Computed values

According to r2SCAN meta-GGA, Sr2SnO3 [P21/c] has a volume per atom of 17.8 Å³/atom.
According to r²SCAN+rVV10, Ag2CdSe4Sn [Pm] has a volume per atom of 27.7 Å³/atom.